1. zinc-blende aluminum nitride: PBE Hill-averaged shear modulus G_H 118.3 GPa, polycrystalline Young's modulus (Hill) 294.4 GPa, single-crystal elastic constant C11 277.9 GPa, single-crystal elastic constant C12 149.0 GPa, single-crystal elastic constant C44 177.4 GPa, VRH Poisson's ratio 0.244 [measured: AlN (P63mc): shear modulus = 128 GPa (isotropic average), Young's modulus = 345 GPa (bulk value), Poisson's ratio = 0.25 (ceramic, 298 K)]
2. Al3GaSb4 (P-43m): MS2 (remark: doubtful: it includes the strain energy of another functional's geometry) E_f -0.20 eV/atom